Simulation summary

CuIr2Y2 (Immm)
functional: r²SCAN
magnetic moment per atom: 0.00 μB per atom

Sr(N3)2 (Fddd), (011) surface
functional: r²SCAN
surface energy σ: 0.24 J/m²